First-principles data

Ta-V-Ni compound TaV₂Ni [Ama2]
functional: optB88-vdW
remark: doubtful: it includes the strain energy of another functional's geometry
mixing energy relative to Ta₃Ni and V₃Ni in the Pm-3n structure: 25.83 meV/atom